Simulation summary

compound  case  method  remark  result
CHC adsorbed on Ir(111) with an N precoverage of 3.9 nm⁻²  lateral cell area: 1.03 nm²  optB88-vdW//rev-vdW-DF2  the same calculation in rev-vdW-DF2 missed its lab check on clean surfaces  formation energy (reference species: CH4(g), H2(g)) 3.17 eV; E_ads − E_ads(clean surface), positive if weaker 0.55 eV
clean (-111) face of HfO2 in the monoclinic phase  surface Hf atom (bonded to 6 O, and to F of the adsorbate; 1.3 Å below the adsorbate-free surface's top heavy atom) beside reacted SiMe3F (split into C3H9Si (on O) and F (on Hf)), adsorption density 0.76 nm⁻²  r²SCAN ΔSCF on r²SCAN+rVV10 geometries  its lab check passed, but had no case like this; its calibration, in a metal, may not carry over; other products may be lower; less sure for a transition metal in a compound  Hf 4f7/2 binding energy (referenced to the vacuum level of the adsorbate-free surface, calibrated to one measured line) 21.66 eV
diamond (space group Fd-3m) doped with 0.781 at.% substitutional bismuth on carbon sites (1.4×10²¹ atoms/cm³)  neutral dopants in a periodic supercell, undoped r2SCAN lattice parameters, without SOC  TASK on r²SCAN geometries  not checked against measurements; its carriers are neither clearly free nor bound  calculated change in Eg with doping (host-like valence edge to host-like conduction edge) -0.289 eV
H-terminated 4H-SiC(000-1) (one H per top C) with 1.0 H per nm² replaced by I  A = 0.98 nm² per surface cell  r²SCAN+rVV10  from a provisional projection; on the hexagonally stacked one of this polytype's two terraces  arithmetic mean of the I-C ICOHP over added I atoms bonded to 1 C -4.76 eV; average I–C ICOBI of added I atoms coordinated to 1 C 0.90
Ga-Zn-O in the amorphous phase (Ga:Zn at. ratio 1:2)  O atom (bonded to 1 Ga and 3 Zn; 3.03 Å from the defect) at an O vacancy with one H 4.0 Å away (charge -1; as H on metal; the missing O was bonded to 1 Ga and 2 Zn; the metals nearest to the vacant site are Zn at 1.4 Å, Zn at 1.7 Å, Ga at 2.1 Å, Ga at 3.1 Å and Zn at 3.2 Å)  r2SCAN  not checked against measurements; a learned potential made the glass; metals trap two of the electrons, and in HSE06 such forms are almost never as stable as charge +1; without the cell's charged background, about 0.2 eV higher per unit of positive charge; with the core hole its sign may differ  O 1s binding energy shift in the initial-state approximation, relative to the O mean in the pristine film 0.18 eV; initial-state ΔBE(O 1s) vs. the same atom without the defect 0.01 eV
aqueous H2O2/HCl oxidation of the edge SiH2-Si bond on an H-terminated Si10 cage representing Si(100)  one-step oxidation mechanism, with 3 additional explicit waters, etchant as a preformed complex at 1 M  ωB97M-V/C-PCM//B3LYP-D4  this method missed its lab check  ΔG‡(25 °C, largest rise from reactants or any earlier minimum) 140.5 kJ mol⁻¹; log10 k (Eyring, per bond, k in s⁻¹, 25 °C, 1 M preassociated etchant) -11.8
SiF2N(CH3)2* dissociation to N(CH3)2* + SiF2* on Mo5Si3(110)-Si  -  RPBE//rev-vdW-DF2  not checked against measurements  ΔE of reaction with adsorbates at infinite separation -0.28 eV
Al2O3(0001) (α phase, clean surface)  surface O atom (bonded to 3 Al, and to B of the adsorbate; 0.1 Å above the adsorbate-free surface's top heavy atom) beside intact adsorbed BMe3, adsorption density 0.73 nm⁻²  r²SCAN+rVV10  -  minimum bond distance r_min(O–Al) 1.77 Å; length of the longest oxygen–aluminum bond 2.08 Å; r(O_surf–B_ads) 1.67 Å
bare Rh(111)  ordered monolayer of the amine C10H6F17N (R-NH2 → RNH2*, R = 1H,1H,2H,2H-perfluorodecyl), 2.3 molecules per nm², 1 per cell  r²SCAN+rVV10 on rev-vdW-DF2 geometries  this kind of calculation missed its lab check; such changes were mostly too negative  work function shift ΔΦ on coating -1.22 eV
In-Ga-O in the amorphous phase (In:Ga at. ratio 1:5)  O atom (bonded to 3 Ga at 1.81 to 1.88 Å), melt-quench model no. 8, without defects  r²SCAN with semicore states  such values missed their lab check; a learned potential made the glass  nuclear quadrupole coupling constant C_Q of ¹⁷O 5.95 MHz
the gas-phase dissociation SbCl2(NiPr2) → SbCl2 + NiPr2  -  ωB97M-V//ωB97X-D3(BJ)  not checked against measurements  D_0 2.40 eV
gaseous ZrOCl2  name: dichlorooxozirconium  binary-encounter-Bethe (BEB) theory on G0W0 levels//ωB97X-D3(BJ)  not checked against measurements  Maxwellian-averaged ionization rate coefficient at an electron temperature of 2 eV 2.2e-16 m³/s; Maxwellian-averaged ionization rate coefficient at an electron temperature of 3 eV 2.2e-15 m³/s; Maxwellian-averaged ionization rate coefficient at an electron temperature of 5 eV 1.6e-14 m³/s; Maxwellian-averaged ionization rate coefficient at an electron temperature of 10 eV 8.7e-14 m³/s
a-SnO2  reaction Sn-O + CH3OH → Sn-OCH3 + H-O of one molecule with one Sn-O bond, attack on the Sn of an SnO6 unit at one 1.92 Å bond chosen for a low saddle point, leaving O shared by 2 Sn with a bridging angle of 140°  r²SCAN+rVV10  barely checked against measurements; a learned potential made the glass; other bonds change too; probably about 0.2 eV too low, to judge by coupled cluster on molecules; the search is unsure in glasses with a metal; the attacked bond doesn't fully break  TS energy (relative to the isolated molecule and bare glass) 1.08 eV
reaction Cu(Cp)* → Cu* + (Cp)* on Cu(111)  -  harmonic transition-state theory on rev-vdW-DF2  this method missed its lab check on barriers  lg(k_fwd/s⁻¹) at 200 °C 7.4; lg(k_fwd/s⁻¹) at 300 °C 8.2; lg(k_fwd/s⁻¹) at 400 °C 8.9; base-10 logarithm of the per-site reverse rate constant in s⁻¹ at 300 °C and unit coverages 9.6
interstitial H near the SiO2/Si0.75Ge0.25(001) interface, with the Si0.75Ge0.25 strained to Si  d = 0.9 Å from interface 2 into a-SiO2, bonding: 1 O (q = +1), 1 Si (q = -1)  HSE06  one site in one model  net spin magnetic moment in charge state +1 0.00 μB; length of the shortest bond formed by the H atom, with O, charge state +1 0.972 Å; IAO charge of the H atom, charge state +1 0.44 e
exit-channel complex of the gas-phase Ti(CH3)3F + Al(CH3)3 → Ti(CH3)4 + Al(CH3)2F ligand exchange  spin singlet  r²SCAN-D4//ωB97X-D3(BJ)  not checked against measurements  enthalpy at 298 K with respect to the infinitely separated reactants -58.0 kJ mol⁻¹